When Y₃Sc₃C₂ (C2, monoclinic) is calculated with HSEsol, the density of electronic states g(E) within roughly 0.4 eV on either side of the Fermi level is 0.756 states/eV per atom and the Y₃C–Sc₃C mixing energy (Immm endmembers as reference) is 33.31 meV/atom.
When In substituting for Nb in β-Nb2C (P-31m) (1 in 18) is calculated with GGA-PBEsol, the density of electronic states g(E) within roughly 0.4 eV on either side of the Fermi level is 0.489 states/eV per atom.
We ran MS2 on C15 ScIr₂ (Fd3̄m, cubic) and found that its density of electronic states g(E) within roughly 0.4 eV on either side of the Fermi level is 0.784 states/eV per atom.
When a neutral Te-on-S antisite (site 1 of 4) in HfSnS2Te2 (P3m1) (36-atom cell) is calculated with HSE06+D3(BJ), the density of electronic states g(E) within roughly 0.4 eV on either side of the Fermi level is 0.246 states/eV per atom.